First-principles data

With DFT-HSE06, we obtain for a nearest-neighbor Mg_{Hf}–Y_{Hf} pair in hafnium zirconate (space group Pc) (polar orthorhombic phase, Hf and Zr in alternate (001) planes, charge 0, spin 1/2, about C1 symmetry, nucleus: Zr with 7 O at 2.06 to 2.27 Å, 2.1 Å from the atom with the most spin) (remark: a lower, rearranged state exists) a ⁹¹Zr quadrupole coupling constant C_Q of -43.5 MHz, an EFG asymmetry (V_xx − V_yy)/V_zz of 0.26, a Voronoi spin population of the atom of -0.008 electrons, a s-orbital spin population in the atom's PAW sphere of -0.002 electrons and a d-orbital spin population in the atom's PAW sphere of -0.007 electrons.

Calculations on La on Zr's site next to Ti on Zr's site in monoclinic ZrO2 (space group P21/c) (charge -2, spin 1/2, about C1 symmetry, nucleus: Zr with 7 O at 2.05 to 2.32 Å, 3.55 Å from the atom with the most spin) with PBEsol on HSE06 geometries (remark: not checked against measurements) yield a ⁹¹Zr quadrupole coupling constant C_Q of -29.7 MHz.